| crystal | symmetry | system | theory | remark | result |
|---|---|---|---|---|---|
| adsorbed AlH$_{2}$(CH$_{3}$) splitting into adsorbed AlH$_{2}$ and CH$_{3}$ on θ-CuAl$_{2}$(101) (Al/Cu-terminated) | - | - | r2SCAN+rVV10//rev-vdW-DF2 | this method puts whole depositions too far uphill | reaction energy for separately adsorbed reactants and products 0.16 eV |
| 4H-SiC | P6$_{3}$mc | vanadium substitutional on silicon neighboring the silicon vacancy, 4H polytype, charge -1, spin 1, on the hexagonal site of Si and the quasi-cubic site of Si, about Cs symmetry, nucleus: Si with 4 C at 1.83 to 1.91 Å, 3.68 Å from the atom with the most spin, mean of 2 alike | hybrid DFT (HSE06) | the isotropic part lacks core polarization | Si-29 contact hyperfine constant 13.0 MHz; silicon-29 dipolar hyperfine coupling constant (A∥ − A$_{iso}$)/2 -0.57 MHz |